DFT results

Compound	System	Theory	Remark	Adsorption energy for molecular (undissociated) adsorption, negative if favorable [eV]
a-SiO$_{2}$ with an OH site density of 4.1 sites/nm²	HfCl4 adsorbed on a full inhibitor layer of (tert-butyl)(dimethylamino)dimethylsilane (bound by SiMe2(tBu)(NMe2) + H* → SiC6H15* + C2H7N; 2.1 per nm²), less one molecule per cell,, 1.45 nm² cell	HSE06-D3(BJ)//r²SCAN+rVV10	not checked against measurements; one patch of a glass that a learned potential made; the slab has a lower form	-1.26